GGA-PBE predicts that AlCu2GaSe4 (space group I-4) (-1% [001] uniaxial strain) has a volume of 22.4 Å³/atom.
GGA-PBEsol predicts that As2Nb5P4Ta (space group Imm2) (+1% [001] uniaxial strain) has a volume of 16.1 Å³/atom.
GGA-PBEsol predicts that Sr2TiFeO6 (space group Fm-3m) (-1.5% uniaxial strain along [110]) (remark: doubtful) has a volume of 11.0 Å³/atom.
GGA-PBEsol predicts that HfSi4TiW2 (space group Pm) has a volume of 14.9 Å³/atom.